Calculated properties

## Ge₃CSi₁₂ (Pm, No. 6)
PET-OMAD-S (machine-learned potential) results
mean atomic volume: 19 A^3/atom